According to DFT-HSE06, monoclinic Cu$_2$Na$_2$S$_4$Zr(010) (No. 12) (5.5 Å thick) has an electron affinity of 2.94 eV. According to r2SCAN+D3(BJ), the (010) surface of LaY2ScO6 (Cm) (5.6 Å film) has an electron affinity of 1.17 eV. At the DFT (LDA) level, neutral gallium on the indium site (GaIn) (next to 1 Ga, 2 Se and 1 Te) in a sheet of Ga$_4$In$_2$SeTe$_5$ (simulation box of 36 atoms) (remark: doubtful) shows an electron affinity of 3.93 eV. According to WC, tetragonal ordered ZnSe$_{0.5}$Te$_{0.5}$(110) (No. 122) (10.4 Å thick) has an electron affinity of 3.77 eV.